DFT results

Q: What does rev-vdW-DF2//r²SCAN+rVV10 give for the reaction MoCl5 → MoCl4* + Cl* at a full inhibitor layer of trichloro(propyl)silane (bound by Si(nPr)Cl3 → SiC3H7* + 3 Cl*; 2.0 per nm²), less one molecule per cell, on clean (110) facet of Mo (lateral cell area: 1.54 nm²) (remark: not checked against measurements; an unconfirmed saddle; its electronic state is in doubt; the inhibitors move aside, over an unknown barrier; the reference layer relaxed to a lower form)?
A: The activation barrier from the adsorbed state is 0.29 eV.

Task: estimate the r²SCAN+rVV10 result for diethylzinc adsorbed on OH-terminated amorphous Al2O3 (7.2 OH nm⁻²) (lateral cell area: 1.11 nm²) (remark: one patch of a glass that a learned potential made; the slab has a lower form).
Answer: Δμ per cell on adsorption (positive for positive end outward) -0.11 e Å, vibrational zero-point term in the adsorption energy 0.02 eV and adsorption entropy ΔS_ads at 250 °C and 1 bar, harmonic approximation -176 J/(mol K)

Q: What does r²SCAN+rVV10 give for Re adatom on free-standing single-layer 1H-MoS2 with a 21.8° tilt boundary of 5- and 7-fold rings containing Mo-Mo bonds (remark: this method missed its lab check)?
A: The energy relative to bulk Re at its deepest site is 1.80 eV and the energy at the most stable site relative to an adatom on the pristine sheet is -4.47 eV.

Task: estimate the r²SCAN+rVV10 result for Ag (single atom) / free-standing 1L h-BN with tetravacancy (1 B + 3 adjacent atoms missing) (in its adsorbed configuration) (remark: this method missed its lab check).
Answer: distance from the sheet's mid-plane 1.39 angstrom